Calculated properties

formula	system	theory	remark	result
amorphous HfF4	ligand transfer F* + BBr3 → Br* + BFBr2, which hands Br to a top Hf atom (originally bonded to 6 F), 1.39 nm² cell	RPBE//r²SCAN+rVV10	not checked against measurements; one site of one small amorphous model	E(most strongly bound state found) − E(separated reactants) -0.04 eV; reaction energy from the most stable bound state found to the separated products -0.36 eV
Hf on Ga's site with added H near the interface of amorphous Al2O3 on β-Ga2O3(-201)	2.3 Å from interface 1 on the β-Ga2O3 side	DFT-HSE06	one site in one model; its depth differs with its charge; not checked against measurements	binding energy (positive if bound) relative to a free H atom (Fermi level at the VBM of β-Ga2O3) 5.25 eV; binding energy (positive if bound) relative to a free H atom (Fermi level at mid-gap of β-Ga2O3) 3.16 eV; binding energy (positive if bound) relative to a free H atom (Fermi level at the CBM of β-Ga2O3) 1.06 eV
Ru substituting for Ti at the coincidence interface of C54 TiSi2(001) with two sheets of graphene	one solute atom per 0.59 nm², matched at 1:4 surface cells, rotated by 0.1°, graphene strained by -2.8% and -3.4%, with a the shortest axis and c the longest	RPBE+D4	the same calculation in r2SCAN missed its lab check; an idealized interface, with no sites tried inside the graphene; the fracture surfaces are metastable	Δ(2γ_int) per solute atom in the Rice-Wang model, solute on the TiSi2 fracture surface (negative = embrittling) -0.20 eV
otherwise hydrogen-covered silicon (111) face	band of the Si-H stretch of SiH bonded to three Si (2 modes per cell) beside the reacting site before the step SiH2Cl2(g) → SiHCl2* + H* (at two neighbouring top atoms (bare Si and bare Si)), cell area 1.2 nm²	rev-vdW-DF2	-	bond length averaged over the stretching bonds 1.508 Å